Calculated properties

V2Mn [I4/mmm]
functional: r2SCAN meta-GGA
ε2^inter(0.5 eV): 44
ε2^inter(0.75 eV): 32
ε2^inter(1 eV): 51
ε2^inter(1.25 eV): 34
ε2^inter(1.5 eV): 29
ε2^inter(2 eV): 34

MoCr2Ga [P42/mmc]
functional: r2SCAN meta-GGA
volume per atom: 14 Å3/atom

CaMg4Ir [Pmma]
functional: r2SCAN meta-GGA
R(450 nm): 52 %
R(550 nm): 58 %
R(633 nm): 66 %
R(650 nm): 67 %

Hf4AlAsN2 [P-6m2]
functional: r2SCAN meta-GGA
average QTAIM charge of Hf: 1.60 e
average QTAIM charge of Al: -0.90 e
average QTAIM charge of As: -1.50 e
average QTAIM charge of N: -2.00 e

Y2ZnGe [P21/m]
functional: r2SCAN meta-GGA
EFG Vzz (Zn): 2.49 ×10²¹ V/m²
Zn quadrupolar asymmetry parameter ηQ: 0.55
Zn NQCC (absolute value): 7.33 MHz
Zn NQR frequency ν_NQR (highest line): 2.09 MHz
EFG Vzz (Ge): -1.92 ×10²¹ V/m²
Ge quadrupolar asymmetry parameter ηQ: 0.14

CaMg2Ga2N4 [Cm]
functional: r2SCAN shifted to the HSE06 gap
absorption threshold for vertical transitions at α = 1 μm⁻¹: 2.90 eV
computed absorption onset relative to the band gap: 0.03 eV
absorption threshold for vertical transitions at α = 10 μm⁻¹: 3.80 eV
absorption coefficient at 589 nm from direct transitions: 0.00 per μm
η_max of an ideal 0.5 μm thick solar cell (direct transitions only): 5.7 %

Pu3F8 [Pm-3m]
functional: r2SCAN+U
average imaginary part of the interband relative permittivity (800–2500 nm): 0.14

Ca2MgGa3 [Cm]
functional: r2SCAN meta-GGA
average imaginary part of the interband relative permittivity (800–2500 nm): 22